SrPd2Sn in #166; r²SCAN; states at Fermi level with spin-orbit coupling 0.50 per eV per atom
Hf2RuRh in #51; r²SCAN; states at Fermi level with spin-orbit coupling 0.71 per eV per atom; cohesive energy with spin-orbit coupling 6.72 eV/atom
ZrPd5Au6 in Immm; r²SCAN; states at Fermi level with spin-orbit coupling 0.40 per eV per atom
MgPt3Zn2 in #65; r²SCAN; states at Fermi level with spin-orbit coupling 0.22 per eV per atom; cohesive energy with spin-orbit coupling 4.04 eV/atom
ZrTiSn in #189; r²SCAN; states at Fermi level with spin-orbit coupling 0.63 per eV per atom
CsNaAg2Po2 in P-3m1; r²SCAN+rVV10; states at Fermi level with spin-orbit coupling 0.002 per eV per atom
AgTe5 in #63; r²SCAN+rVV10; states at Fermi level with spin-orbit coupling 0.51 per eV per atom
VPd4Pt in #10; r²SCAN; states at Fermi level with spin-orbit coupling 0.85 per eV per atom
SnVSe2 in #187; r²SCAN; states at Fermi level with spin-orbit coupling 0.35 per eV per atom
TiVWMo3 in #11; r²SCAN; states at Fermi level with spin-orbit coupling 0.67 per eV per atom
TaCoAs in #62; r²SCAN; states at Fermi level with spin-orbit coupling 0.40 per eV per atom
Au2GaBi in C2/m; r²SCAN; states at Fermi level with spin-orbit coupling 0.40 per eV per atom
GdY2PdPt2In3 in Amm2; r²SCAN; states at Fermi level with spin-orbit coupling 0.59 per eV per atom
Pt5AuZn6 in #65; r²SCAN; states at Fermi level with spin-orbit coupling 0.20 per eV per atom
TiMnSb in #129; r²SCAN; states at Fermi level with spin-orbit coupling 0.43 per eV per atom
Bi2Sn3Te6 in #160; r²SCAN+rVV10; states at Fermi level with spin-orbit coupling 0.09 per eV per atom